Simulation summary

Sc12ZrAl3 (#123) | r2SCAN | volume 22.5 Å³/atom
Ba3Pt3Zn2 (#63) | r2SCAN | interband ε2 (3 eV) 11 | interband ε2 (5 eV) 4.4
Ag3HBr4 (P21) | r²SCAN+rVV10 shifted to the HSE06 gap | refractive index at long wavelengths 2.10 | electronic permittivity 4.39 | refractive index at 589 nm 2.19 | birefringence at long wavelengths 0.105 | birefringence at 589 nm 0.126 | onset of direct absorption at 1 per μm 2.76 eV
CuInZrTe3 (#63) | r²SCAN+rVV10 | interband ε2 (3 eV) 13 | interband ε2 (5 eV) 8.7
C8H12O5 (#2) | r²SCAN+rVV10 | mean Bader basin volume (C) 8.0 Å³ | mean Bader basin volume (H) 5.9 Å³ | mean Bader basin volume (O) 14.5 Å³
Pt5GeP (#123) | r2SCAN | energy of formation -0.30 eV/atom
K3PmSm2Se6 (#12) | r²SCAN+rVV10 | energy of formation -2.05 eV/atom
SrMgAg2Au4 (#166) | r2SCAN | field gradient Vzz (Sr) -2.38 ×10²¹ V/m² | field gradient's asymmetry (Sr) 0.00 | quadrupole coupling size (Sr) 17.6 MHz | highest NQR line (Sr) 2.93 MHz | field gradient Vzz (Mg) -0.40 ×10²¹ V/m² | field gradient's asymmetry (Mg) 0.00
BaPd2As2 (#11) | r2SCAN | permittivity at 633 nm (ε1) -4.9 | permittivity at 633 nm (ε2) 7.8
CoNiPd (#12) | r2SCAN | log moment slope with log volume 0.38 | hydrostatic bulk modulus 200 GPa
C14H14Cl2HgN2O (#2) | r²SCAN+rVV10 | electrons per atom (filled shells, C 2p) 2.8 | band centre from the valence band top (filled shells, C 2p) -5.02 eV | electrons per atom (filled shells, O 2p) 4.1 | band centre from the valence band top (filled shells, O 2p) -4.96 eV | electrons per atom (filled shells, Cl 3p) 5.6 | band centre from the valence band top (filled shells, Cl 3p) -1.53 eV
SrZnV2O7 (#14) | r²SCAN shifted to the HSE06 gap | refractive index at long wavelengths 2.01 | electronic permittivity 4.06 | refractive index at 589 nm 2.07 | birefringence at long wavelengths 0.142 | birefringence at 589 nm 0.154 | Abbe number 24
K6H2I3Cl (C2/m) | r²SCAN+rVV10 | nearest neighbours (K–H) 3.02 Å | nearest neighbours (K–Cl) 3.14 Å | nearest neighbours (K–I) 3.39 Å
ScCu2AgGa2 (#164) | r2SCAN | volume 15.5 Å³/atom
Hf3V2Ge3 (#193) | r2SCAN | resistivity times mean free path along worst axis 48.4 ×10⁻¹⁶ Ω m²
Sc5ZnAl4 (#123) | r2SCAN | nearest neighbours (Sc–Zn) 2.88 Å | nearest neighbours (Sc–Al) 2.91 Å
WFeRuIr (#47) | r2SCAN | interband ε2 (3 eV) 33 | interband ε2 (5 eV) 10
V5Ga2C3 (#166) | r2SCAN | resistivity times mean free path along worst axis 66.6 ×10⁻¹⁶ Ω m²
Y2ZrSb3 (#139) | r²SCAN+rVV10 | reflectance (450 nm) 43 % | reflectance (550 nm) 41 % | reflectance (633 nm) 39 % | reflectance (650 nm) 39 %
Pd5SiBi (#123) | r2SCAN (remark: metallic, and in good metals electrons carry most of the heat) | bulk over shear modulus 3.61 | longitudinal sound speed 4.33 km/s | transverse sound speed 1.95 km/s | mean sound speed 2.19 km/s | Debye temperature 257 K | minimum lattice thermal conductivity 0.71 W/(m K)
Ba6Zn5In (#65) | r2SCAN | wavelength (dip in reflectance) 700 nm | reflectance (dip in reflectance) 55 %
La4ON3 (#65) | r2SCAN | states at the Fermi level per eV per atom of its element (La 5d) 0.31 | states at the Fermi level per eV per atom of its element (La 4f) 0.042 | states at the Fermi level per eV per atom of its element (O 2p) 0.022 | states at the Fermi level per eV per atom of its element (N 2p) 0.044
KScSnBr6 (P-31c) | r²SCAN+rVV10 | electron density of states mass 29 m_e | effective density of conduction states at 300 K 3.9e+21 per cm³ | distance to the next conduction band 0.00 eV | hole mass 8.6 m_e | hole density of states mass 14 m_e | effective density of valence states at 300 K 1.3e+21 per cm³
BaGa2Ge2 (#164) | r2SCAN | energy of formation -0.40 eV/atom